Computed values

| Compound | Space group | System | Functional | Remark | Result |
|---|---|---|---|---|---|
| low quartz (silicon dioxide) | - | Zr_Si–F_i pair, charge -1, atom: F with 1 Zr at 2.01 Å and 3 O at 2.49 to 2.56 Å, part of the defect | PBEsol ΔSCF on r²SCAN geometries | such values missed their lab check, which had only other elements | F 1s binding energy minus that of fluorine substituting for oxygen in charge state +1 -7.52 eV |
| adsorbate-free Rh (111) facet | - | F atom (bonded to 3 Rh of the surface; one of 2 alike) of reacted ClF3 (split into Cl (on Rh) and 3 × F (on Rh)), surface coverage 1.01 nm⁻² | RPBE ΔSCF on r²SCAN+rVV10 geometries | not checked against measurements; other products may be lower | ΔEB(F 1s) vs. the mean for inequivalent Cl-bound F in ClF3(g) after adding the work function Φ of the adsorbate-free surface -5.35 eV |
| HfZrO4 | Pc | C on O's site next to F on O's site, polar orthorhombic phase, Hf and Zr in alternate (001) planes, charge +1, on the O site with 2 Zr at 2.04 to 2.16 Å and 1 Hf at 2.13 Å and the O site with 2 Hf at 2.04 to 2.13 Å and 1 Zr at 2.17 Å, atom: F with 2 Hf at 2.14 to 2.21 Å, 1 Zr at 2.46 Å and 4 O at 2.53 to 2.75 Å, part of the defect | HSE06 ΔSCF on r²SCAN geometries | such values missed their lab check, which had only other elements | F 1s binding energy minus that of fluorine substituting for oxygen in charge state +1 -0.32 eV |
| adsorbate-free Cu (111) facet | - | F atom (bonded to C; F-C 1.36 Å; one of 4 alike) of intact adsorbed hexafluorobutadiene, surface coverage 1.14 nm⁻² | r²SCAN ΔSCF on r²SCAN+rVV10 geometries | not checked against measurements | F 1s CLS w.r.t. C-bound F in C4F6(g) (heavy-neighbour distance 1.31 Å, adsorbate-free surface WF added) -4.11 eV; initial-state part of the F 1s shift (relative to F bonded to C in gaseous C4F6, 1.31 Å from its heavy neighbour, after adding the adsorbate-free surface's work function) -1.50 eV; final-state (screening) part of the F 1s shift (relative to F bonded to C in gaseous C4F6, 1.31 Å from its heavy neighbour, after adding the adsorbate-free surface's work function) -2.61 eV |